Q: What does r2SCAN give for Fe3Ni4 (#139)?
A: The volume-normalised absorption cross-section of a small spherical particle in water over 400–700 nm is 14 μm²/μm³ and the volume-normalised absorption cross-section of a small spherical particle in water over 700–1350 nm is 4.4 μm²/μm³.

Q: What does r2SCAN give for Eu2CdZn (P4/mmm)?
A: The volume-normalised absorption cross-section of a small spherical particle in water over 400–700 nm is 24 μm²/μm³ and the volume-normalised absorption cross-section of a small spherical particle in water over 700–1350 nm is 6.9 μm²/μm³.

Q: What does r2SCAN give for Zr4AgAu3 (#99)?
A: The volume-normalised absorption cross-section of a small spherical particle in water over 400–700 nm is 12 μm²/μm³ and the volume-normalised absorption cross-section of a small spherical particle in water over 700–1350 nm is 4.7 μm²/μm³.

Task: estimate the r2SCAN result for Mg5Zn2Al (#194).
Answer: volume-normalised absorption cross-section of a small spherical particle in water over 400–700 nm 6.5 μm²/μm³ and volume-normalised absorption cross-section of a small spherical particle in water over 700–1350 nm 3.5 μm²/μm³

Q: What does r2SCAN give for Mg6PtAg2 (#164)?
A: The volume-normalised absorption cross-section of a small spherical particle in water over 400–700 nm is 14 μm²/μm³ and the volume-normalised absorption cross-section of a small spherical particle in water over 700–1350 nm is 3.1 μm²/μm³.

Q: What does r2SCAN give for Pd4Pt3Cu2 (#12)?
A: The volume-normalised absorption cross-section of a small spherical particle in water over 400–700 nm is 15 μm²/μm³ and the volume-normalised absorption cross-section of a small spherical particle in water over 700–1350 nm is 2.5 μm²/μm³.

Q: What does r2SCAN give for CuAu (Pmma)?
A: The volume-normalised absorption cross-section of a small spherical particle in water over 400–700 nm is 27 μm²/μm³ and the volume-normalised absorption cross-section of a small spherical particle in water over 700–1350 nm is 1.9 μm²/μm³.

Q: What does r2SCAN give for Hf5CuPb3 (#193)?
A: The volume-normalised absorption cross-section of a small spherical particle in water over 400–700 nm is 12 μm²/μm³ and the volume-normalised absorption cross-section of a small spherical particle in water over 700–1350 nm is 5.9 μm²/μm³.